hydroxyl-covered (0001) face of alpha-Al$_2$O$_3$ with 15.3 bridged OH groups/nm², loss peak (mostly the O-H stretch of OH bonded to two Al; the higher in wavenumber of 2 such) in the infrared difference spectrum (after less before, reacting groups only, field normal to the surface, 20 cm-1 line width) of the step O-H* + (O)2HfCl2* → (O)3HfCl* + HCl (earlier: HfCl4 binds at O-H and loses Cl as HCl, then the grafted group loses Cl as HCl to another O-H), cell area 1.4 nm² by r2SCAN+rVV10 (remark: such values missed their lab check in r2SCAN+rVV10; the product may have lower forms) → harmonic normal-mode frequency 3805 1/cm
β-Si3N4(0001) with 6.0 NH2 and 6.0 NH per nm², band of the N-H stretch of hydrogen-bonded NH bonded to two Si (the lower in wavenumber of 2 such; one mode per cell) at the reacting site after the step N-H* + SiHCl3 → N-SiHCl2* + HCl, 1.5 nm² cell by r2SCAN+rVV10 (remark: such values missed their lab check in r2SCAN+rVV10; the product may have lower forms) → harmonic normal-mode frequency 3219 1/cm, harmonic frequency ω of the deuterated analog (D for H) 2354 1/cm
amorphous SiO$_2$ surface carrying 4.1 × 10¹⁴ OH/cm², band of the bend of OH bonded to Si (mixed with the Si-O stretch of OH bonded to Si; motion of the slab's own bonds; one mode per cell) at the reacting site after the step O-H* + SiHCl3 → O-SiHCl2* + HCl, cell area 1.5 nm² by r2SCAN+rVV10 (remark: such values missed their lab check in r2SCAN+rVV10; one small patch, and a learned potential made the glass; the product may have lower forms) → harmonic normal-mode frequency 899 1/cm
GaAs(110) passivated with one OH group on every outermost Ga and one H atom on every outermost As, band of the Mo-O stretch of O bonded to Ga and Mo (mixed with the Ga-O stretch of O bonded to Ga and Mo; one mode per cell) at the reacting site after the step O-H* + MoO2Cl2 → O-MoO2Cl* + HCl, cell area 1.4 nm² by DFT (PBEsol) (remark: the product may have lower forms) → harmonic normal-mode frequency 858 1/cm
HZO (HfZrO$_4$) (Pc, monoclinic), gallium–silicon complex (Ga$_{Hf}$–Si$_{Hf}$), polar orthorhombic phase, Hf and Zr in alternate (001) planes, charge -1, C1 symmetry, local vibrational mode: the 2nd highest of 3, mainly a stretch of O-Si by RPBE at r2SCAN's lattice (remark: its lab check passed, but had no case like this) → mode frequency (harmonic) 853 1/cm
amorphous InGaZnO$_4$ surface carrying 6.9 × 10¹⁴ OH/cm², band of the O-H stretch of weakly hydrogen-bonded OH bonded to Ga (one mode per cell) at the reacting site before the step O-H* + Si(OEt)4 → O-Si(OEt)3* + EtOH, cell area 1.2 nm² by r2SCAN+rVV10 (remark: such values missed their lab check in r2SCAN+rVV10; one small patch, and a learned potential made the glass) → harmonic normal-mode frequency 3688 1/cm, harmonic frequency ω of the deuterated analog (D for H) 2685 1/cm
hydroxylated h-La$_2$O$_3$(0001) slab carrying 10.0 OH groups per nm², band of the antisymmetric La-O stretch of O bonded to Hf and three La (mixed with the Hf-O stretch of OH bonded to Hf and two La; skeletal bend at La bonded to eight O; one mode per cell) at the reacting site before the step O-HfCl3* + H2O → O-HfCl2(OH)* + HCl (earlier: HfCl4 binds at O-H and loses Cl as HCl), cell area 1.2 nm² by DFT (PBEsol) (remark: such values missed their lab check in r2SCAN+rVV10; one of several forms of this termination) → harmonic normal-mode frequency 409 1/cm
clean Ru(0001), band of the rock of CH3 bonded to N (the highest in wavenumber of 3 such; one mode per cell) at the reacting site before the step NMe2* → NMe* + CH3* (earlier: NMe2 is adsorbed alone), cell area 1.0 nm² by DFT (PBEsol) (remark: such values missed their lab check in r2SCAN+rVV10) → harmonic normal-mode frequency 1159 1/cm
ferroelectric orthorhombic hafnia, carbon–scandium complex (C$_{O}$–Sc$_{Hf}$), charge +3, at a 3-fold site of O, C1 symmetry, local vibrational mode: the highest of 3 by PBEsol at r2SCAN's lattice (remark: its lab check passed, but had no case like this) → mode frequency (harmonic) 1278 1/cm
dimerized Ge(100)-(2×1) slab with one Ge–SH and one Ge–H bond per dimer (all Ge–SH on the same side of the row), band of the S-H stretch of weakly hydrogen-bonded SH bonded to Ge (one mode per cell) at the reacting site before the step S-H* + HfCl4 → S-HfCl3* + HCl, cell area 1.3 nm² by rev-vdW-DF2 → harmonic normal-mode frequency 2466 1/cm
bare Ir(111), band of the bend of IrH bonded to 9 Ir (the lower in wavenumber of 2 such; one mode per cell) at the reacting site before the step Et* + H* → C2H6 (earlier: C2H6 dissociates at a bond to H), 1.0 nm² cell by r2SCAN+rVV10 (remark: such values missed their lab check in r2SCAN+rVV10) → harmonic normal-mode frequency 405 1/cm, harmonic frequency ω of the deuterated analog (D for H) 287 1/cm
aluminum nitride (AlN), boron–silicon complex (B$_{Al}$–Si$_{Al}$), charge 0, C1 symmetry, local vibrational mode: the 2nd highest of 3, mostly of atoms other than the defect's B and Si, in a phonon gap by RPBE at r2SCAN's lattice (remark: its lab check passed, but had no case like this) → mode frequency (harmonic) 600 1/cm